Simulation summary

scandium pyrogermanate (space group C2/m), at 9 GPa by G0W0+BSE -> exciton binding energy (lowest direct state) 1.014 eV, lowest bright exciton energy 6.577 eV, BSE refractive index at 589 nm 1.870; vs expt.: Sc2Ge2O7 (C2/m) at ambient pressure: refractive index 1.847
Cs4BiAsO5 (space group Cm), on the lattice of Cs4BiSbO5 by HSE06+BSE -> exciton binding energy (lowest direct state) 1.072 eV, lowest bright exciton energy 2.509 eV, lowest photon energy hν with α ≥ 10 μm⁻¹ 2.430 eV